Calculated properties

According to r2SCAN+rVV10, a C atom (in C4H10GaO; bonded to 2 H, C and Ga) of the adsorbed product of the step O-GaEt2* + N2O → O-GaEt(OEt)* + N2 (earlier: GaEt3 binds at O-H and loses Et as C2H6) on hydroxylated β-Ga2O3(010), with 5.8 terminal OH and 5.8 bridging OH per nm² (coverage 0.73 per nm²) (remark: the product may have lower forms) has a bonded C–H distance of 1.09 Å, a d_C-C of 1.53 Å, a bonded C–Ga distance of 1.95 Å and a vertical offset Δz from the highest non-H atom of the pre-adsorption surface of 1.5 Å.

At the r2SCAN+rVV10 level, the reaction O-AlEt2* + O3 → O-AlEt(CH2CH2-OOOH)* (oxidant's insertion; following O-H* + AlEt3 → O-AlEt2* + C2H6; the grafted Al is bonded to one O and one OH of the surface) on hydroxylated α-Al2O3(0001), with 15.3 bridging OH per nm² (1.37 nm² cell) (remark: not checked against measurements) shows an energy of the product relative to the separated reactants of -2.31 eV and a reaction energy ΔE, separated reactants → product, at the most favorable site found of -2.80 eV.